DFT results

Calculations on MgNi5AsP (C2/c) with DFT-r2SCAN yield a mean separation ⟨d⟩ between phosphorus and its 7 closest neighbors of 2.248 Å and a mean separation ⟨d⟩ between arsenic and its 7 closest neighbors of 2.332 Å.